When the reaction [CHO2]* + MoCl5 → Cl* + [CHO2]MoCl4 at a full inhibitor layer of HCOOH (bound by HCOOH + OH* → CHO2* + H2O; 4.1 per nm²), less one molecule per cell, on a-SiO2 with a surface OH coverage of 4.1 per nm² (1.45 nm² cell) is calculated with optB88-vdW//r²SCAN+rVV10 (remark: not checked against measurements; one patch of a glass that a learned potential made; the slab has a lower form), the ΔE, separated reactants → adsorbed products is -0.59 eV.